{"compound": "Li4TeO5", "space_group": "P-1", "method": "r2SCAN meta-GGA", "average volume of lithium atoms by Bader partitioning [Å3]": 3.0, "average volume of tellurium atoms by Bader partitioning [Å3]": 8.4, "average volume of oxygen atoms by Bader partitioning [Å3]": 14.2}
{"compound": "intermetallic BaMgAu4Zn2", "space_group": "R-3m", "method": "r2SCAN meta-GGA", "average volume of barium atoms by Bader partitioning [Å3]": 27.7, "average volume of magnesium atoms by Bader partitioning [Å3]": 5.6, "average volume of gold atoms by Bader partitioning [Å3]": 26.6, "average volume of zinc atoms by Bader partitioning [Å3]": 14.4}
{"compound": "C9H8MnO8", "space_group": "P-1", "method": "r2SCAN+rVV10", "average volume of manganese atoms by Bader partitioning [Å3]": 10.2, "average volume of hydrogen atoms by Bader partitioning [Å3]": 3.2, "average volume of carbon atoms by Bader partitioning [Å3]": 8.1, "average volume of oxygen atoms by Bader partitioning [Å3]": 15.8}
{"compound": "intermetallic MnCo5Zn2", "space_group": "I4/mmm", "method": "r2SCAN meta-GGA", "average volume of manganese atoms by Bader partitioning [Å3]": 10.4, "average volume of cobalt atoms by Bader partitioning [Å3]": 11.9, "average volume of zinc atoms by Bader partitioning [Å3]": 11.8}
{"compound": "AgGe3Te4", "space_group": "Imm2", "method": "r2SCAN+rVV10", "average volume of silver atoms by Bader partitioning [Å3]": 20.4, "average volume of germanium atoms by Bader partitioning [Å3]": 19.7, "average volume of tellurium atoms by Bader partitioning [Å3]": 31.4}
{"compound": "ZnAl2(SeO3)4", "space_group": "Pc", "method": "r2SCAN meta-GGA", "average volume of zinc atoms by Bader partitioning [Å3]": 10.7, "average volume of aluminum atoms by Bader partitioning [Å3]": 3.3, "average volume of selenium atoms by Bader partitioning [Å3]": 14.7, "average volume of oxygen atoms by Bader partitioning [Å3]": 14.3}
{"compound": "intermetallic Sc3Mg2Rh", "space_group": "Cmmm", "method": "r2SCAN meta-GGA", "average volume of scandium atoms by Bader partitioning [Å3]": 14.5, "average volume of magnesium atoms by Bader partitioning [Å3]": 21.4, "average volume of rhodium atoms by Bader partitioning [Å3]": 38.3}
{"compound": "Lu3As2Se", "space_group": "P-3m1", "method": "r2SCAN meta-GGA", "average volume of lutetium atoms by Bader partitioning [Å3]": 14.9, "average volume of arsenic atoms by Bader partitioning [Å3]": 30.4, "average volume of selenium atoms by Bader partitioning [Å3]": 30.6}